Calculated properties

Compound & Case & Theory & Remark & XPS chemical shift of Hf 4f7/2 from the substrate component [eV] \\
\hline
clean monoclinic HfO$_{2}$($\bar{1}$11) slab & surface Hf atom (bonded to H and 6 O; 1.3 Å below the adsorbate-free surface's top heavy atom) beside reacted SiH3(NiPr2) (split into C6H16NSi (on O) and H (on Hf)), coverage = 0.76/nm2 & PBEsol ΔSCF on r2SCAN+rVV10 geometries & its lab check passed, but had no case like this; other products may be lower; less sure for a transition metal in a compound & -0.25 \\